{"formula": "silicon", "sg": "Fd-3m", "case": "interstitial calcium atom at a 90° Shockley partial dislocation, Burgers vector 1/6⟨112⟩, line along ⟨110⟩, glide plane (111), core structure: glide set, with the single-period reconstruction, one defect per 15.4 Å of line", "xc": "r2SCAN", "nearest-neighbor distance of Ca in bulk, q = +2 [Å]": 2.58, "Löwdin atomic charge on Ca in the bulk (q = +2) [e]": 1.78}